According to hybrid DFT (HSE06), MgC2 (P42/mnm) (-0.8% biaxial strain in the (001) plane) has a computed VBM–CBM gap of 3.78 eV.